First-principles data

Calculations on tetragonal NiFeY10Te8 (space group P4/m, No. 83) with vdW-DF3-opt2 (remark: doubtful: the cell and its end members may not have kept one structure) yield an energy of mixing from Y5NiTe4 and Y5FeTe4 in the I4/m structure of 3.044 meV/atom.